Simulation summary

Mn$_{3}$Ge$_{2}$O$_{25}$P$_{6}$ (R$\bar{3}$, no. 148) was studied in r2SCAN+U, where its density equals 3.20 g/cm³ and its energy above competing phases equals 20 meV/atom.
Within r2SCAN+rVV10, C$_{3}$O$_{6}$BCl$_{3}$ (P1, no. 1) is found to have a density of 1.74 g/cm³, an energy above competing phases of 27 meV/atom and a cohesive energy of 5.17 eV/atom.